Calculated properties

amorphous Al2O3 on amorphous InGaZn4O7, C on O's site with added H (charge -1; 1.6 Å into the amorphous InGaZn4O7 from the interface; nearest its centre are C at 0.5 Å, H at 0.5 Å and Zn at 2.0 Å) in a stack | PBEsol on HSE06 geometries (remark: atoms' shifts narrowly missed their lab check; one small model of the interface; a lower structure may be missing) | initial-state Zn 2p core-level shift (CLS) in binding energy due to the defect for a single atom at 2.0 Å from its centre (lower in value of 2 inequivalent sites there) -0.11 eV | defect-induced chemical shift of the zinc 2p binding energy (initial state, one atom, higher-valued of 2 environments at 2.0 Å from the defect centre) -0.05 eV | initial-state contribution to the defect-induced Zn 2p binding-energy shift of an atom 2.2 Å from the defect's center -0.29 eV | initial-state contribution to the defect-induced Zn 2p binding-energy shift of an atom 2.4 Å from the defect's center -0.03 eV | initial-state contribution to the defect-induced O 1s binding-energy shift of an atom 2.6 Å from the defect's center -0.48 eV | initial-state contribution to the defect-induced O 1s binding-energy shift of an atom 2.9 Å from the defect's center -0.49 eV
amorphous Al2O3 on amorphous InGa3Zn2O8, Ga vacancy with added 2 H (charge -1; 2.4 Å into the amorphous InGa3Zn2O8 from the interface; nearest its centre are H at 1.2 Å, H at 1.3 Å and O at 1.6 Å) in a stack | PBEsol on HSE06 geometries (remark: atoms' shifts narrowly missed their lab check; one small model of the interface; includes a wider rearrangement of the stack) | initial-state contribution to the defect-induced Zn 2p binding-energy shift of an atom 3.5 Å from the defect's center -0.03 eV | initial-state contribution to the defect-induced Ga 2p binding-energy shift of an atom 3.6 Å from the defect's center -0.37 eV | initial-state contribution to the defect-induced O 1s binding-energy shift of an atom 3.6 Å from the defect's center -0.35 eV | initial-state O 1s core-level shift (CLS) in binding energy due to the defect for a single atom at 3.9 Å from its centre (lower in value of 2 inequivalent sites there) -0.21 eV | defect-induced chemical shift of the oxygen 1s binding energy (initial state, one atom, higher-valued of 2 environments at 3.9 Å from the defect centre) -0.14 eV | initial-state contribution to the defect-induced O 1s binding-energy shift of an atom 4.0 Å from the defect's center -0.11 eV